{"compound": "MFM capacitor at V = 0 (film: Pca21 Hf₀.₅Zr₀.₅O₂ (001), both electrodes: NbN (111) with N termination)", "system": "8 cation planes thick, ordered alloy, rock-salt NbN strained to fit the film, abrupt single-domain model, polarization counted from cubic fluorite, at the interface that the polarization points toward", "method": "r2SCAN+rVV10", "remark": "not checked against measurements; an electrode reconstructed; the film reconstructed here", "areal density of contacts from the film's Zr to the electrode's N [per nm²]": 7.6, "shortest length of contacts from the film's Zr to the electrode's N [Å]": 2.22, "mean length of contacts from the film's Zr to the electrode's N [Å]": 2.50, "areal density of contacts from the film's Zr to the electrode's Nb [per nm²]": 11.4, "shortest length of contacts from the film's Zr to the electrode's Nb [Å]": 3.07, "mean length of contacts from the film's Zr to the electrode's Nb [Å]": 3.57}
{"compound": "zinc-blende SiGe", "system": "substitutional carbon impurity at the silicon site next to an interstitial hydrogen atom, an ordered alloy, charge 0, spin 1/2, about C3v symmetry, nucleus: C with 1 H at 1.11 Å and 3 Ge at 2.05 Å, part of the defect, 3.27 Å from the atom with the most spin", "method": "DD-PBE0 on HSE06 geometries", "isotropic ¹³C hyperfine coupling a [MHz]": 102, "axial ¹³C hyperfine coupling b (A∥ = a + 2b) [MHz]": 5.35, "net spin on the atom (in its Voronoi cell) [electrons]": 0.055}
{"compound": "silylation channel of the gas-phase HfI₄ + Si₂H₆ reaction leading to Hf(SiH₃)I₃ + SiH₃I", "method": "ωB97M-V//ωB97X-D3(BJ)", "remark": "not checked against measurements", "reaction enthalpy at 298 K [kJ/mol]": 107.4, "Gibbs energy of reaction at 100 °C and 1 bar [kJ/mol]": 97.9, "Gibbs energy of reaction at 200 °C and 1 bar [kJ/mol]": 95.4, "Gibbs energy of reaction at 300 °C and 1 bar [kJ/mol]": 92.8, "Gibbs energy of reaction at 400 °C and 1 bar [kJ/mol]": 90.3}
{"compound": "amorphous In-Ga-Zn oxide (In:Ga:Zn = 2:1:1)", "system": "O atom (bonded to 1 In, 2 Ga and 1 Zn; 2.78 Å from the defect) at an O vacancy (charge 0; the missing O was bonded to 2 Ga and 1 Zn; nearest metals Zn at 1.5 Å, Ga at 1.6 Å, Ga at 2.3 Å, Ga at 2.5 Å and Ga at 3.4 Å)", "method": "r2SCAN", "remark": "not checked against measurements; a learned potential made the glass; with the core hole its sign may differ", "initial-state O 1s binding-energy shift (relative to its element's mean in the defect-free film) [eV]": 0.78, "initial-state O 1s binding-energy shift (relative to the same atom without the defect) [eV]": 0.17}